{"formula": "BiPd2Ca2(100) slab", "sg": "C2/c", "case": "4.9 Å slab", "xc": "DFT-PBEsol", "remark": "doubtful", "density of states within about 0.2 eV of the Fermi level [states/eV per atom]": 0.588}